| Compound | Symmetry | Functional | Remark | Energy relative to the Pc phase [meV per atom] |
|---|---|---|---|---|
| VNbO4 | I-4m2 | GGA-PBE | doubtful: it includes the strain energy of another functional's geometry | 25.69 |